Within DD-PBE0 on HSE06 geometries, a vacancy–S defect pair (V_O–S_O) in β-Ga₂O₃ (space group C2/m) (charge +1, spin 1/2, on the O site with 3 Ga at a mean 1.91 Å and the O site with 3 Ga at a mean 1.91 Å, about C1 symmetry, nucleus: O with 3 Ga at 1.84 to 1.95 Å, 1.85 Å from the atom with the most spin) (remark: this charge is never the stable one) is found to have a ¹⁷O hyperfine coupling (A_xx + A_yy + A_zz)/3 of -31.2 MHz, an anisotropic part b of the ¹⁷O hyperfine interaction (A∥ = a_iso + 2b) of -6.98 MHz, a ¹⁷O quadrupolar coupling constant C_Q of 6.63 MHz and a spin-up minus spin-down electron count in the atom's Voronoi cell of 0.042 electrons. An Y–Y defect pair (Y_Al–Y_Al) in α-Al₂O₃ (charge +2, spin 1, about C1 symmetry, nucleus: O with 3 Al at 1.87 to 2.02 Å, with the most spin) was studied in DD-PBE0 on HSE06 geometries, where its ¹⁷O hyperfine coupling (A_xx + A_yy + A_zz)/3 equals -25.5 MHz, its anisotropic part b of the ¹⁷O hyperfine interaction (A∥ = a_iso + 2b) equals -58.1 MHz, its ¹⁷O quadrupolar coupling constant C_Q equals -12.7 MHz and its spin-up minus spin-down electron count in the atom's Voronoi cell equals 0.731 electrons. Ni at the Zr position (Ni_Zr) in monoclinic O₂Zr (charge 0, spin 1, about C1 symmetry, nucleus: O with 1 Ni at 1.87 Å and 2 Zr at 2.06 to 2.14 Å, 1.87 Å from the atom with the most spin) was studied in DD-PBE0 on HSE06 geometries (remark: a lower, rearranged state exists), where its ¹⁷O hyperfine coupling (A_xx + A_yy + A_zz)/3 equals -3.96 MHz, its anisotropic part b of the ¹⁷O hyperfine interaction (A∥ = a_iso + 2b) equals 2.40 MHz, its ¹⁷O quadrupolar coupling constant C_Q equals -5.72 MHz and its spin-up minus spin-down electron count in the atom's Voronoi cell equals -0.021 electrons. Ir on Hf's site in monoclinic HfO2 (space group P21/c) (charge -2, spin 1/2, about C1 symmetry, nucleus: O with 3 Hf at 2.04 to 2.13 Å, 3.03 Å from the atom with the most spin) was studied in r2SCAN on HSE06 geometries (remark: this charge is never the stable one; in a test radical the isotropic part was over 25% off the all-electron value), where its ¹⁷O hyperfine coupling (A_xx + A_yy + A_zz)/3 equals -5.94 MHz and its anisotropic part b of the ¹⁷O hyperfine interaction (A∥ = a_iso + 2b) equals -1.41 MHz. A H–Al defect pair (Hᵢ–Al_Hf) in HfO₄Zr (space group Pc) (polar orthorhombic phase, Hf and Zr in alternate (001) planes, charge +1, spin 1/2, about C1 symmetry, nucleus: O with 1 Hf at 2.13 Å, 1 Al at 2.14 Å and 1 Zr at 2.28 Å, with the most spin) was studied in DD-PBE0 on HSE06 geometries (remark: a lower, rearranged state exists), where its ¹⁷O hyperfine coupling (A_xx + A_yy + A_zz)/3 equals -43.9 MHz, its anisotropic part b of the ¹⁷O hyperfine interaction (A∥ = a_iso + 2b) equals -120 MHz, its ¹⁷O quadrupolar coupling constant C_Q equals -13.2 MHz and its spin-up minus spin-down electron count in the atom's Voronoi cell equals 0.790 electrons. S on O's site next to Zr on Si's site in alpha-quartz SiO2 (space group P3221) (charge +1, spin 1/2, about C1 symmetry, nucleus: O with 2 Si at 1.60 to 1.62 Å, 3.05 Å from the atom with the most spin, the lower in isotropic coupling's size of 2 such) was studied in HSE06, where its ¹⁷O hyperfine coupling (A_xx + A_yy + A_zz)/3 equals -2.27 MHz, its anisotropic part b of the ¹⁷O hyperfine interaction (A∥ = a_iso + 2b) equals -2.17 MHz, its ¹⁷O quadrupolar coupling constant C_Q equals -5.06 MHz, its η_EFG equals 0.18, its spin-up minus spin-down electron count in the atom's Voronoi cell equals 0.012 electrons and its site-projected net spin of p character (PAW sphere) equals 0.009 electrons. Within PBEsol on HSE06 geometries, Pd on Zn's site in wurtzite ZnO (space group P63mc) (charge +2, spin 1, about C3v symmetry, nucleus: O with 3 Zn at 2.00 to 2.01 Å and 1 Pd at 2.01 Å, 2.01 Å from the atom with the most spin) is found to have a ¹⁷O hyperfine coupling (A_xx + A_yy + A_zz)/3 of -0.27 MHz, an anisotropic part b of the ¹⁷O hyperfine interaction (A∥ = a_iso + 2b) of 0.89 MHz, a ¹⁷O quadrupolar coupling constant C_Q of -4.27 MHz and a spin-up minus spin-down electron count in the atom's Voronoi cell of -0.007 electrons. Ga at the Ge position (Ga_Ge) in tetragonal GeO₂ (charge 0, spin 1/2, about Cs symmetry, nucleus: O with 2 Ge at 1.84 to 1.86 Å and 1 Ga at 1.95 Å, 2.75 Å from the atom with the most spin, mean of 2 alike) was studied in r2SCAN on HSE06 geometries (remark: in a test radical the isotropic part was over 25% off the all-electron value), where its ¹⁷O hyperfine coupling (A_xx + A_yy + A_zz)/3 equals -3.50 MHz and its anisotropic part b of the ¹⁷O hyperfine interaction (A∥ = a_iso + 2b) equals -5.45 MHz. Within r2SCAN on HSE06 geometries, Co at the Ti position (Co_Ti) in rutile O₂Ti (charge -2, spin 3/2, about D2h symmetry, nucleus: O with 2 Ti at 1.87 to 1.88 Å and 1 Co at 2.05 Å, 2.05 Å from the atom with the most spin, mean of 2 alike) (remark: in a test radical the isotropic part was over 25% off the all-electron value) is found to have a ¹⁷O hyperfine coupling (A_xx + A_yy + A_zz)/3 of -14.1 MHz and an anisotropic part b of the ¹⁷O hyperfine interaction (A∥ = a_iso + 2b) of -1.33 MHz. N on O's site next to Si on Y's site in cubic Y2O3 (space group Ia-3) (charge -1, spin 1/2, on the Y site with 6 O at a mean 2.28 Å, about C1 symmetry, nucleus: O with 4 Y at 2.23 to 2.30 Å, 4.26 Å from the atom with the most spin) was studied in PBEsol on HSE06 geometries (remark: this charge is never the stable one), where its ¹⁷O hyperfine coupling (A_xx + A_yy + A_zz)/3 equals -15.9 MHz, its anisotropic part b of the ¹⁷O hyperfine interaction (A∥ = a_iso + 2b) equals -3.03 MHz, its ¹⁷O quadrupolar coupling constant C_Q equals -1.03 MHz and its spin-up minus spin-down electron count in the atom's Voronoi cell equals 0.061 electrons. Within r2SCAN on HSE06 geometries, a F–Hf defect pair (Fᵢ–Hf_In) in bixbyite In₂O₃ (space group Ia-3) (charge +1, spin 1/2, on the In site with 6 O at a mean 2.19 Å, about C1 symmetry, nucleus: O with 4 In at 2.13 to 2.23 Å, 2.62 Å from the atom with the most spin) (remark: a lower, rearranged state exists; in a test radical the isotropic part was over 25% off the all-electron value) is found to have a ¹⁷O hyperfine coupling (A_xx + A_yy + A_zz)/3 of -15.7 MHz and an anisotropic part b of the ¹⁷O hyperfine interaction (A∥ = a_iso + 2b) of -16.4 MHz. Within PBEsol on HSE06 geometries, Co at the La position (Co_La) in hexagonal La₂O₃ (space group P-3m1) (charge 0, spin 2, about Cs symmetry, nucleus: O with 1 Co at 1.95 Å and 3 La at 2.35 to 2.36 Å, 1.95 Å from the atom with the most spin) is found to have a ¹⁷O hyperfine coupling (A_xx + A_yy + A_zz)/3 of -12.1 MHz, an anisotropic part b of the ¹⁷O hyperfine interaction (A∥ = a_iso + 2b) of -4.74 MHz, a ¹⁷O quadrupolar coupling constant C_Q of -3.32 MHz and a spin-up minus spin-down electron count in the atom's Voronoi cell of 0.199 electrons. A vacancy–Ti defect pair (V_Mg–Ti_Mg) in MgO (charge -1, spin 1/2, about Cs symmetry, nucleus: O with 1 Ti at 2.00 Å and 4 Mg at 2.00 to 2.11 Å, 2.0 Å from the atom with the most spin) was studied in HSE06, where its ¹⁷O hyperfine coupling (A_xx + A_yy + A_zz)/3 equals 2.19 MHz, its anisotropic part b of the ¹⁷O hyperfine interaction (A∥ = a_iso + 2b) equals -3.86 MHz, its ¹⁷O quadrupolar coupling constant C_Q equals 1.27 MHz, its η_EFG equals 0.84, its spin-up minus spin-down electron count in the atom's Voronoi cell equals 0.021 electrons and its site-projected net spin of p character (PAW sphere) equals 0.006 electrons. A N–B defect pair (N_O–B_Si) in zircon-type HfO₄Si (charge -1, spin 1/2, about Cs symmetry, nucleus: O with 1 B at 1.50 Å and 2 Hf at 2.10 to 2.18 Å, 2.56 Å from the atom with the most spin, mean of 2 alike) was studied in r2SCAN on HSE06 geometries (remark: in a test radical the isotropic part was over 25% off the all-electron value), where its ¹⁷O hyperfine coupling (A_xx + A_yy + A_zz)/3 equals -8.57 MHz and its anisotropic part b of the ¹⁷O hyperfine interaction (A∥ = a_iso + 2b) equals -4.08 MHz. N on O's site next to O on N's site in Si2N2O (space group Cmc21) (charge -1, spin 1/2, about C1 symmetry, nucleus: O with 2 Si at 1.62 Å, 3.5 Å from the atom with the most spin) was studied in DD-PBE0 on HSE06 geometries (remark: this charge is never the stable one), where its ¹⁷O hyperfine coupling (A_xx + A_yy + A_zz)/3 equals -7.38 MHz, its anisotropic part b of the ¹⁷O hyperfine interaction (A∥ = a_iso + 2b) equals -1.44 MHz, its ¹⁷O quadrupolar coupling constant C_Q equals -5.50 MHz and its spin-up minus spin-down electron count in the atom's Voronoi cell equals 0.037 electrons. Within PBEsol on HSE06 geometries, Mo at the Sn position (Mo_Sn) in rutile O₂Sn (charge +1, spin 1/2, about D2h symmetry, nucleus: O with 1 Mo at 1.99 Å and 2 Sn at 2.10 to 2.11 Å, 1.99 Å from the atom with the most spin, mean of 4 alike) is found to have a ¹⁷O hyperfine coupling (A_xx + A_yy + A_zz)/3 of -3.80 MHz, an anisotropic part b of the ¹⁷O hyperfine interaction (A∥ = a_iso + 2b) of -2.88 MHz, a ¹⁷O quadrupolar coupling constant C_Q of 3.51 MHz and a spin-up minus spin-down electron count in the atom's Voronoi cell of 0.025 electrons.